Simulation summary

According to r2SCAN meta-GGA, MgPbPd2 in Fm-3m has an occupied Pd d-state mismatch relative to copper of 0.14 eV. According to r2SCAN meta-GGA, AlPd2Y in P63/mmc has an occupied Pd d-state mismatch relative to copper of 0.42 eV. According to r2SCAN meta-GGA, MgPd3HgIn in P4/nmm has an occupied Pd d-state mismatch relative to copper of 0.08 eV.